First-principles data

formula	space group	case	functional	remark	result
gaseous NHBr2	-	name: dibromoamine	binary-encounter-Bethe (BEB) theory on Hartree-Fock orbitals with an ωB97M-V threshold	this method missed its lab check	peak total electron-impact ionization cross section 9.89 Å²
HfSiO4 glass	-	reaction Hf-O + H2S → Hf-SH + H-O of one molecule with one Hf-O bond, lowest identified by screening such bonds	rev-vdW-DF2 on r2SCAN+rVV10 geometries	barely checked against measurements; a learned potential made the glass; probably about 0.2 eV too low, to judge by coupled cluster on molecules; the search is unsure in glasses with a metal; the attacked bond doesn't fully break; a higher saddle may lie on the way	transition-state energy (relative to the free gas and the empty glass) -0.13 eV
S-doped InN (P63mc, 6.25% of N sites substituted, 2.0×10²¹ cm⁻³)	-	neutral dopants in a periodic supercell, undoped r2SCAN lattice parameters, without SOC	HSE06 on r2SCAN geometries	this method missed its lab check	rise of the absorption edge (undoped host with as many electrons in rigid bands) 2.386 eV; optical effective mass (undoped host with as many electrons in rigid bands) 0.522 m_e; unscreened plasma energy (undoped host with as many electrons in rigid bands) 2.30 eV
single Mn atom on free-standing graphene with a six-atom vacancy (one ring removed) whose 6 edge atoms are each terminated by one H	-	-	RPBE on r2SCAN+rVV10 geometries	the same calculation in r2SCAN+rVV10 missed its lab check; the highest hop lies on one face, not in the crossing	energy relative to the free atom (at the transition state for passing through) 1.18 eV; energy relative to an adatom on the pristine sheet (at the transition state for passing through) 0.94 eV
zinc blende InP	F-43m, cubic	Cu-for-In substitution (Cu_In), total magnetic moment 1 μB for q = -1 and 0 μB for q = -2	r²SCAN	such energies were too low in their lab check	vertical emission energy if radiative (electron capture at charge -1) 0.39 eV; vertical photoionization energy (electron release from charge -2) 0.57 eV; vertical emission energy if radiative (hole capture at charge -2) 0.46 eV; vertical photoionization energy (hole release from charge -1) 0.64 eV
RuSi	Pm-3m, cubic	Co-for-Si substitution (Co_Si), chemical-potential range limited by precipitation of the pure elements or by vacancies forming spontaneously, without other compounds as competing phases	RPBE on r2SCAN geometries	not checked against measurements; a structure wasn't relaxed in its final electronic state; may not be converged with the cell's size	solution energy (Ru-rich, Co from bulk Co) 0.69 eV; solution energy (Si-rich, Co from bulk Co) 1.16 eV
amorphous Ga-Zn oxide (Ga:Zn = 1:2)	-	O atom (bonded to 1 Ga and 3 Zn; 2.46 Å from the defect) at an O vacancy (charge +2; the missing O was bonded to 1 Ga and 2 Zn; nearest metals Zn at 1.8 Å, Ga at 1.9 Å, Zn at 2.2 Å, Ga at 3.1 Å and Zn at 3.4 Å)	r²SCAN	such values missed their lab check; a learned potential made the glass; includes a lasting rearrangement of the glass; the sign means little, as η is near 1	quadrupole coupling C_Q of ¹⁷O -1.80 MHz; field-gradient asymmetry η 0.93
diamond cubic Si	Fd-3m	Bi on Si's site next to interstitial F, net spin 0 μB at charge +2 and 1 μB at charge +1	DD-r2SCAN	one charge is never the lowest (negative U); the pair isn't bound at some charges	mass-weighted displacement ΔQ between the charge states (+2/+1) 1.86 amu^½ Å; largest displacement of an atom between the charge states (+2/+1) 0.22 Å
tetragonal BaTiO3 with Sc replacing Ti at the 180° domain wall on (100)	-	a and b constrained to SrTiO3 substrate values, total defect charge q = -1, defect at x, y, z = (0.5, 0.5, 0.5) in the non-polar parent phase cell, one per 65 Å² of wall area	r2SCAN+rVV10	-	shortest bond of Sc (at its best place at the wall) 2.03 Å; Bader charge of Sc (at its best place at the wall) 2.07 e; shortest bond of Sc (in its preferred domain) 2.03 Å; Bader charge of Sc (in its preferred domain) 2.07 e
reaction of adsorbed SiH4 with adsorbed F to give adsorbed SiH3 and adsorbed HF on Rh(111) pre-covered with 11.9 F atoms per nm²	-	simulation cell of 1.01 nm² in the surface plane	optB88-vdW//rev-vdW-DF2	not checked against measurements; it may split as it lands; an adsorbed state may be short-lived	reaction energy (each species adsorbed separately) -1.67 eV
the reaction HfH(cyclo[CCHCHCHCH])Cl* → Hf(cyclo[CCHCHCHCH])Cl* + H* on Hf/N-terminated HfN(100)	-	-	harmonic transition-state theory on r2SCAN+rVV10//rev-vdW-DF2	the same calculation in rev-vdW-DF2 missed its lab check on barriers	log10 of the forward rate constant in s⁻¹ (200 °C) 2.0; log10 of the forward rate constant in s⁻¹ (300 °C) 4.0; log10 of the forward rate constant in s⁻¹ (400 °C) 5.4; log10 of the backward rate constant in s⁻¹ (300 °C, per site at unit coverages) 8.9
hydroxyl-terminated bixbyite In2O3(111) with 3.4 bridging OH groups per square nanometer	-	F atom (in F5W; bonded to W, and to In of the surface; one of 2 alike) of the adsorbed product of the step O-H* + WF6 → O-WF5* + HF, surface coverage 0.56 nm⁻²	r2SCAN on r2SCAN+rVV10 geometries	the product may have lower forms	Bader charge of F (ground state) -0.68 e; Bader charge of F (with the core hole, counting its charge) 0.00 e; adsorbate's gain of Bader electrons with the core hole (which overstates the charge transfer) 0.21